α-PbO2 (space group Pbcn) by DFT (PBEsol) → formation enthalpy -0.88 eV atom⁻¹; vs observed: formation enthalpy = -265.8 kJ/mol (α, 298 K)
Rb$_{3}$Mn$_{2}$Br$_{7}$ (space group I4/mmm), neutral vacancy on the rubidium sublattice (V$_\text{Rb}$) (12-fold site), 24-atom cell by PBEsol+DMFT (remark: not the ground state) → maximum PM-phase persistent d-shell moment 4.716 Bohr magnetons, max. instantaneous d moment 4.752 Bohr magnetons
YScPd$_{2}$ (space group Fm$\bar{3}$m), neutral vacancy on the scandium sublattice (V$_\text{Sc}$), 32-atom cell by hybrid DFT (HSE06) → electronic DOS in a window of about ±0.4 eV centered on the Fermi energy 0.504 states/eV per atom
(100)-oriented VTe$_{4}$ surface (space group P4/mcc), 12.7 Å film by DFT (PBEsol) → E$_{vac}$ − E$_{F}$ 4.67 eV
La$_{3}$AgSiSe$_{7}$ (space group P6$_{3}$), substitutional sulfur on the selenium site (S$_\text{Se}$) (site 1 of 3), 1 in 28 by hybrid DFT (HSE06) → calculated largest gap near E$_{F}$ 2.507 eV, calculated energy gap between occupied and unoccupied states 2.507 eV
(0001)-oriented V$_{2}$Mo$_{2}$Al$_{3}$ surface (space group R$\bar{3}$m), 12.3 Å film by PET-OMAD-S (machine-learned potential) → surface energy γ 2.02 J/m^2
Mn$_{2}$FeSi (space group I4/mmm), neutral vacancy on the manganese sublattice (V$_\text{Mn}$) (next to 4 Fe and 4 Mn), 32-atom cell, from the pure elements by PET-OMat-S (machine-learned potential) → defect formation energy 1.80 eV
ScAu2Zn (space group Fm-3m), Nb substituting for Sc, 12.5% Nb by hybrid DFT (HSE06) → electronic DOS in a window of about ±0.4 eV centered on the Fermi energy 0.384 states/eV per atom
(010)-oriented Cd$_{2}$P$_{3}$I surface (space group C2/c), 9.3 Å film by DFT (PBEsol) → surface energy γ 0.80 J/m^2
BaAgAlGe$_{2}$ (space group I$\bar{4}$m2), neutral aluminum antisite on the silver site (Al$_\text{Ag}$), 25-atom cell, from the pure elements by DFT (r2SCAN) → defect formation energy 0.15 eV
(100)-oriented W$_{2}$IrRh surface (space group I4/mmm), 7.7 Å film by DFT (r2SCAN) → E$_{vac}$ − E$_{F}$ 4.76 eV
BaSrNCl (space group R3m), neutral oxygen at an interstitial site (O$_\text{i}$), 28-atom cell, from the pure elements by DFT (r2SCAN) → defect formation energy -2.72 eV
Sc$_{2}$PbHfO$_{6}$ (space group R3), neutral hafnium antisite on the lead site (Hf$_\text{Pb}$), 40-atom cell, from the pure elements by DFT (PBEsol) → defect formation energy -1.37 eV
CuIrIn$_{4}$ (space group P4/mmm) by DFT (r2SCAN) → calculated band gap 0.00 eV
InAl$_{2}$PAs$_{2}$ (space group P3m1), substitutional silicon on the aluminum site (Si$_\text{Al}$) (site 4 of 4), 1 in 16 by DFT (PBEsol) (remark: doubtful: the moment doesn't fit the electron count, so bands are partly filled on this k-mesh) → total spin moment m$_{s}$ of the cell 0.556 Bohr magnetons, largest atomic spin magnetic moment 0.082 Bohr magnetons
(110)-oriented YZr$_{2}$Ga surface (space group Cmcm), 4.2 Å film by hybrid DFT (HSE06) → calculated band gap 0.00 eV